DFT results

crystal & symmetry & system & functional & remark & result \\
\hline
alpha-Al2O3 & R-3c & Hf on Al's site next to interstitial H, net spin 0 μB at charge +2 and 1 μB at charge +1, in a metastable form at charge +2 & HISS & one charge is never the lowest (negative U); the pair isn't bound at some charges; such values missed their lab check & ΔE_rel at q = +2, initial geometry q = +1 5.19 eV; ΔE_rel at q = +1, initial geometry q = +2 2.19 eV \\
outward diffusion of H at the ferromagnetic Ni(111) surface & - & the most weakly bound atom of an adsorbed layer of 10.5 H atoms/nm² (5 per cell), with the others left on the surface, from its most stable site up to 2.15 Å deep to that on the surface & rev-vdW-DF2 & not checked against measurements & overall activation energy (no ZPE) 0.23 eV; ΔZPE‡ 0.06 eV; pre-exp. factor (300 °C) 8.1e+12 s⁻¹ \\
the gas-phase protolysis Al(CH3)2Cl + CH3C(O)OH → Al(CH3C(O)O)(CH3)2 + HCl & - & - & transition-state theory with Eckart tunneling on ωB97M-V//ωB97X-D3(BJ) & this method missed its lab check on rates; overstated, as the saddle lies below the reactants & base-10 logarithm of the limiting high-pressure rate constant k_∞ in cm³ molecule⁻¹ s⁻¹ at 100 °C -11.9; base-10 logarithm of the limiting high-pressure rate constant k_∞ in cm³ molecule⁻¹ s⁻¹ at 200 °C -12.5; base-10 logarithm of the limiting high-pressure rate constant k_∞ in cm³ molecule⁻¹ s⁻¹ at 300 °C -12.8; base-10 logarithm of the limiting high-pressure rate constant k_∞ in cm³ molecule⁻¹ s⁻¹ at 400 °C -13.0 \\
clean InN(000-1) 2x2, In adatom model & - & reaction C3H8(g) → CH(CH3)2* + H* (dissociative adsorption; CH(CH3)2 goes to the In adatom and H to the N rest atom) at an adatom and the nearest rest atom (bare In and bare N), 1.30 nm² cell & transition-state theory on r2SCAN+rVV10 & this method missed its lab check on barriers; a spin crossing wasn't calculated & common logarithm of the barrier-crossing frequency per free site, in s⁻¹, from the gas at 1 Torr and 400 °C 3.6; common logarithm of the barrier-crossing frequency per free site, in s⁻¹, from the gas at 1 Torr and 550 °C 3.5; common logarithm of the barrier-crossing frequency per free site, in s⁻¹, from the gas at 1 Torr and 700 °C 3.5; lg(k/s⁻¹), adsorbed state → TS, at 400 °C 11.3; lg(k/s⁻¹), adsorbed state → TS, at 550 °C 11.7; lg(k/s⁻¹), adsorbed state → TS, at 700 °C 11.9 \\
amorphous oxide with a metal composition of In:Ga:Zn = 3:1:2 & - & Ga atom (with a share of the trapped electrons; neighbours O at 1.90, 1.91 and 1.92 Å; nearest metal In at 2.63 Å; 1.53 Å from the defect) at an O vacancy with one H 2.8 Å away (charge -1; as H on metal; the missing O was bonded to 1 In, 1 Ga and 2 Zn; the metals nearest to the vacant site are Ga at 1.5 Å, In at 1.8 Å, Zn at 2.7 Å, Zn at 2.9 Å and Zn at 3.0 Å) & HSE06 ΔSCF on r2SCAN geometries & not checked against measurements; a learned potential made the glass; it may ionize in a larger cell; metals trap two of the electrons, and in HSE06 such forms are almost never as stable as charge +1; without the cell's charged background, about 0.2 eV higher per unit of positive charge & Ga 2p core-level binding energy shift relative to the Ga average in the defect-free film -0.71 eV \\
Ruddlesden-Popper Sr4Ti3O10 with 2 Ba for Sr in 2 formula units & - & lowest arrangement found, stress-free, space group Cm, the ideal Ruddlesden-Popper cell's axes a ≤ b & DFT-PBEsol & not checked against measurements; functionals disagree on whether it's polar; includes local shifts around the defects & mean Ti polar displacement along the a axis 0.021 angstrom; average b-axis polar displacement of titanium atoms 0.021 angstrom; c component of the average Ti polar displacement 0.004 angstrom \\
O vacancy with added H near the amorphous SiO2/amorphous InGaZnO4 interface & - & 0.1 Å into the amorphous SiO2 from interface 2 & DFT-HSE06 & one site in one model; this method missed its lab check & one third of the trace of the 115In hyperfine tensor A, atom with the most spin, charge state 0 6851.3 MHz \\
wurtzite GaN & P63mc & interstitial Au, charge +2, spin 1/2, about Cs symmetry, nucleus: Au with 2 N at 1.90 to 2.08 Å and 2 Ga at 2.33 to 2.42 Å, part of the defect, 1.9 Å from the atom with the most spin & DD-PBE0 on HSE06 geometries & transition-metal guests' couplings missed their lab check; the orbital term is left out, and may be large & isotropic HFCC of gold-197 -63.1 MHz; ¹⁹⁷Au anisotropic hyperfine coupling b (A_∥ = a + 2b) -5.72 MHz \\
gaseous CoCp(thf) & - & name: (cyclopentadienyl)(tetrahydrofuran)cobalt & PBE0-D3(BJ)//ωB97X-D3(BJ) & not checked against measurements; the ion is at best metastable; a dipole-bound anion wouldn't show in this basis & EA (adiabatic, anion made up of loosely associated fragments) -0.14 eV \\
the reaction HCHO* → HCO* + H* on Si-terminated HfSi(210) (axes b < c < a) & - & - & RPBE//rev-vdW-DF2 & not checked against measurements & surface reaction energy ΔE, each adsorbate in its own cell 0.33 eV \\
H-terminated Si(100)-(2×1) (one H per dimer atom) & - & band of the B-B stretch of BH2 bonded to B (mixed with the skeletal bend at Si bonded to B and three Si; one mode per cell) at the reacting site after the step Si-H* + B2H6 → Si-B2H5* + H2, 1.2 nm² cell & r2SCAN+rVV10 & the product may have lower forms & average bond length for the stretching mode 1.762 angstrom; longitudinal Cartesian force constant between the bonded atoms 8.6 eV/Å²; assigned motion's contribution to the vibrational band 57 % \\
HfO2 & Pca21 & Ti on Hf's site next to a vacancy of O, charge -1, spin 1/2, on the O site with 4 Hf at a mean 2.18 Å, about C1 symmetry, nucleus: Hf with 6 O at 2.05 to 2.22 Å, 3.35 Å from the atom with the most spin, mean of 2 alike & DFT-HSE06 & hardly checked against measurements for such a metal; the electron may be partly the host's own; the isotropic part lacks core polarization & smallest-magnitude principal value of the ¹⁷⁷Hf hyperfine tensor -20.2 MHz; ¹⁷⁷Hf principal hyperfine coupling constant (middle by magnitude) -21.0 MHz; principal component of A(¹⁷⁷Hf) with the largest absolute value -23.3 MHz \\